Simulation summary

Task: estimate the r²SCAN ΔSCF on r²SCAN+rVV10 geometries result for a Si atom (in C3H8ClOSi; bonded to O, C and Cl, and to O of the surface) of the adsorbed product of the step O-Si(nPr)Cl2* + H2O → O-Si(nPr)Cl(OH)* + HCl (earlier: Si(nPr)Cl3 binds at O-H and loses Cl as HCl) on hydroxylated α-cristobalite SiO₂(101) (single silanols, 4.9 OH/nm²) (adsorbed at an areal density of 0.61/nm²) (remark: its lab check passed, but had no case like this; the product may have lower forms).
Answer: silicon 2p3/2 ionisation energy referred to the adsorbate-free surface's vacuum level after calibration against a single measured line 107.99 eV, Si 2p3/2 binding energy shift relative to the substrate peak -0.65 eV, Si 2p3/2 XPS shift due to initial-state effects, measured from the substrate's own peak -0.44 eV and final-state term of ΔEB(Si 2p3/2) relative to the substrate peak -0.21 eV

Task: estimate the PBEsol ΔSCF on r²SCAN+rVV10 geometries result for a surface Si atom (bonded to 3 Si, and to Mo of the adsorbate; 0.3 Å below the adsorbate-free surface's top heavy atom) beside reacted MoOCl4 (split into Cl2MoO (on Si) and 2 × Cl (on Si)) on bare Si(100) in the p(2×2) buckled-dimer reconstruction (adsorbed at an areal density of 0.85/nm²) (remark: its lab check passed, but had no case like this; other products may be lower).
Answer: silicon 2p3/2 ionisation energy referred to the adsorbate-free surface's vacuum level after calibration against a single measured line 104.50 eV and Si 2p3/2 binding energy shift relative to the substrate peak 0.16 eV